First-principles data

r²SCAN+rVV10 gives BaMn2P2 [#139] a ρ of 4.91 g/cc, a decomposition energy (negative if stable) of -209 meV per atom and a cohesive energy per atom of 4.31 eV per atom.

PET-MAD gives Nb5Si3 [I4/mcm] (temperature: 1600) an average linear CTE (300–1600 K, MD with a universal MLIP) of 8.9 ×10⁻⁶ K⁻¹ and a max-to-min spread Δα of the unit-cell axial expansivities between 300 and 1600 K in MD simulations using a universal potential of 5.8 ×10⁻⁶ K⁻¹.

G0W0@r²SCAN gives LuHfTaO6 [Cc] a min. E_g^dir (G0W0, r2SCAN start) of 6.02 eV and a ΔE_g (direct minus fundamental, G0W0 from r²SCAN) of 0.03 eV.

r2SCAN meta-GGA gives NaHg4As3 [#166] an E_form of -0.03 eV per atom.